{"compound": "fluorinated anatase TiO2(001), with 4.7 terminal F per nm²", "system": "etch step *TiF + HCl(g) → *TiF-Cl + H (on 1 F) (HCl splitting its H-Cl bond), 1.28 nm² cell", "method": "r²SCAN+rVV10", "new titanium–chlorine bond length in the product [Å]": 2.31}